rVV10 gives bismuthinite (Bi2S3) ((100) biaxial strain, ε = +1.5%) a calculated energy band gap of 1.17 eV. Experiment gives unstrained Bi2S3 (orthorhombic, Pnma) a band gap of 1.3 eV.

PET-OMat-S (machine-learned potential) predicts that Fe5Ni3 in R32 has a softest optical mode frequency at q = 0 (negative if unstable) of 94.26 cm⁻¹.